crystal & symmetry & system & theory & remark & result \\
\hline
orthorhombic Nb3WC4 & #42 & - & DFT-r2SCAN & - & DOS within ~0.4 eV of E_F 0.562 states/eV per atom; excess enthalpy over a mechanical mixture of P-6m2 WC and P-6m2 NbC 11.35 meV/atom \\
Pt7Cu5 & Pmm2 & neutral Cu vacancy (next to 6 Cu and 6 Pt), 36-atom cell & DFT-PBEsol & - & DOS within ~0.4 eV of E_F 0.794 states/eV per atom \\
orthorhombic La2Ir3RhSi4 & #21 & Al replacing Si (Al_Si) (next to 4 Ir and 1 Si), 1 in 12 & r2SCAN+D3(BJ) & - & DOS within ~0.4 eV of E_F 0.392 states/eV per atom \\
cubic Li3Tl & #225 & neutral Li vacancy (V_Li) (next to 8 Li), 32-atom cell & DFT-r2SCAN & - & DOS within ~0.4 eV of E_F 0.369 states/eV per atom \\
AlAgAu$_{2}$Te$_{4}$ & I$\bar{4}$2m, No. 121 & neutral Au on the Te site, 32 atoms/cell & DFT-PBEsol & - & DOS within ~0.4 eV of E_F 0.504 states/eV per atom \\
monoclinic Ta2Ni5 & #15 & - & DFT-r2SCAN & - & DOS within ~0.4 eV of E_F 0.805 states/eV per atom \\
tetragonal La5Ga2Sn & #140 & - & MS0 & - & DOS within ~0.4 eV of E_F 1.050 states/eV per atom \\
tetragonal Zr8Ni2AlGa & #89 & - & DFT-PBEsol & - & DOS within ~0.4 eV of E_F 1.254 states/eV per atom; highest Gamma-point phonon wavenumber of the calculated cell 342.6 cm-1; excess enthalpy over a mechanical mixture of P4/mcc Zr4NiAl and P4/mcc Zr4NiGa -1.874 meV/atom \\
cubic NbPtCu4 & #216 & - & DFT-r2SCAN & doubtful: the average over energy may be far from the value at the Fermi level itself, and can even change the other way & DOS within ~0.4 eV of E_F 0.463 states/eV per atom \\
rhombohedral NbWS4 & #160 & As replacing S (As_S) (site 3 of 8), 1 in 24 & rev-vdW-DF2 & - & DOS within ~0.4 eV of E_F 0.397 states/eV per atom \\
monoclinic Ti2ZnO & #11 & neutral Ti self-interstitial (Ti_i), 32-atom cell & DFT-r2SCAN & - & DOS within ~0.4 eV of E_F 0.597 states/eV per atom \\
cubic CrRh3 & #221 & Ru replacing Rh (Ru_Rh), 1 in 24 & DFT-r2SCAN & doubtful & DOS within ~0.4 eV of E_F 1.008 states/eV per atom; spin polarization near E_F 23.28 %; total spin magnetic moment of the cell 13.59 Bohr magnetons; highest spin magnetic moment among all atomic sites 2.855 Bohr magnetons \\
trigonal Sr3Mn2FeO9 & #156 & - & DFT-PBEsol & - & DOS within ~0.4 eV of E_F 0.271 states/eV per atom; spin polarization near E_F 32.24 %; highest spin magnetic moment among all atomic sites 2.740 Bohr magnetons \\
rhombohedral Hf4VC5 & #166 & - & rev-vdW-DF2 & - & DOS within ~0.4 eV of E_F 0.265 states/eV per atom \\
trigonal Hf2NbC3 & #164 & Ta replacing Hf (Ta_Hf), 1 in 8 & HSE12s & - & DOS within ~0.4 eV of E_F 0.200 states/eV per atom \\
monoclinic HfZrSeTe3 & #8 & As replacing Te (As_Te) (site 2 of 3), 1 in 18 & r2SCAN+D3(BJ)-ATM & - & DOS within ~0.4 eV of E_F 0.171 states/eV per atom \\
delta′-niobium nitride & - & Ge replacing Nb (Ge_Nb), 1 in 18 & DFT-r2SCAN & - & DOS within ~0.4 eV of E_F 0.244 states/eV per atom \\
hexagonal Ba5Al5Si & #187 & neutral Ba vacancy (V_Ba) (16-fold site), 44-atom cell & DFT-PBEsol & - & DOS within ~0.4 eV of E_F 0.583 states/eV per atom \\
tetragonal Ag12Zn3Al & #123 & neutral Ag vacancy (V_Ag) (site 5 of 5), 32-atom cell & DFT-r2SCAN & - & DOS within ~0.4 eV of E_F 0.285 states/eV per atom \\
monoclinic Ga4Al4N5As3 & #8 & neutral Al vacancy (V_Al) (next to 4 N), 32-atom cell & DFT-r2SCAN & doubtful: a label or description may not fit the structure that was computed & DOS within ~0.4 eV of E_F 0.110 states/eV per atom \\
tetragonal RuIrO4 & #109 & - & WC & - & DOS within ~0.4 eV of E_F 0.491 states/eV per atom \\
tetragonal Ti2NbSi2 & #127 & - & DFT-PBEsol & - & DOS within ~0.4 eV of E_F 0.503 states/eV per atom \\
rhombohedral Pd3AuSn2Sb6 & #148 & neutral Sb-on-Sn antisite (Sb_Sn), 24-atom cell & DFT-PBEsol & - & DOS within ~0.4 eV of E_F 0.411 states/eV per atom \\
monoclinic YAg7Al5 & #5 & neutral Ag-on-Al antisite (Ag_Al) (site 2 of 3), 26-atom cell & DFT-HSE06 & - & DOS within ~0.4 eV of E_F 0.273 states/eV per atom \\